DFT results

Rh4GaAl3 [No. 123] was studied in AM05 (remark: doubtful: it includes the strain energy of another functional's geometry), where its enthalpy of formation equals -1.0 eV atom⁻¹.
Within r2SCAN+rVV10, BiGa3Te6 [No. 160] (at the lattice parameters of BiSb3Te6) is found to have an average DOS within approximately ±0.2 eV of the Fermi level of 0.270 states/eV per atom.
Within MACE-MPA-0 (machine-learned potential), Ba2SrMn2O8 [No. 166] ((0001) biaxial strain, ε_∥ = +1.5%, ε_⊥ = 0) (remark: without LO-TO splitting) is found to have an ω_max(Γ) of 831 cm^-1.
TaMo3Au2 [Amm2] was studied in MN15-L, where its average DOS within approximately ±0.4 eV of the Fermi level equals 0.687 states/eV per atom.
Within HSE06, Sr2Au4ZnAgAl4 [No. 12] is found to have a calculated band-gap energy of 0.0 eV.
Within HSE06, CaSc2Ir3 [No. 123] is found to have an enthalpy of formation of -0.8 eV atom⁻¹.
Within r2SCAN+D3(BJ), HfZrSe2Te2 [No. 12] is found to have a minimum optical phonon frequency ω_min at the Γ point (imaginary modes negative) of 60.17 cm^-1.
Within r2SCAN+D3(BJ), Sc3Al2GaN6 [No. 156] is found to have a calculated band-gap energy of 3.2 eV.
LiSr2CuO4 [No. 123] was studied in HSE03+SOC, where its volume equals 13 Å³/atom.
Within r2SCAN+D3(BJ), Pd3TeSe5 [No. 156] is found to have an enthalpy of formation of -0.3 eV atom⁻¹.
K2PbHfTe4 [P2/m] (at 0.5 GPa) was studied in PBEsol, where its minimum optical phonon frequency ω_min at the Γ point (imaginary modes negative) equals 34.94 cm^-1.
GaN [No. 136] (at a pressure of 12 GPa) was studied in r2SCAN, where its a equals 5.350 Å, its length of lattice vector c equals 3.151 Å, its density equals 6.165 g/cm³, its average nearest-neighbor distance equals 1.882 Å, its distance from gallium to the closest atom in its first coordination shell equals 1.882 Å and its d_max from Ga to its first coordination shell equals 1.947 Å. Experiment gives GaN (zincblende, wurtzite) at ambient pressure a density of 6.1 g/cm³ (300 K).
VInF3 [No. 221] (biaxially strained by -3% in the (111) plane) was studied in LDA (VWN), where its total magnetic moment per atom equals 0.0 Bohr magnetons per atom.
CaY3Pt4Zn2 [No. 5] (at the lattice parameters of CaY3Pt4Cd2) was studied in HSE06, where its average DOS within approximately ±0.2 eV of the Fermi level equals 0.422 states/eV per atom.
RbIrS2 [No. 160] was studied in PET-OMAD-S (machine-learned potential), where its G_VRH equals 40.07 GPa, its aggregate Young's modulus Y (VRH) equals 102.0 GPa, its C11 equals 156.2 GPa, its C12 equals 57.60 GPa, its C13 equals 39.41 GPa and its C33 equals 104.9 GPa.
Within PBEsol, Sr2CuN2 [No. 139] is found to have a volume of 18 Å³/atom.